r²SCAN run on Mg at the Σ5 (210)[001] symmetric tilt grain boundary in bcc W, 1.11 solute atoms per nm² (remark: this method missed its lab check) finished: segregation energy at the most stable site, relative to the most stable site in bulk W (negative = bound) = -0.90 eV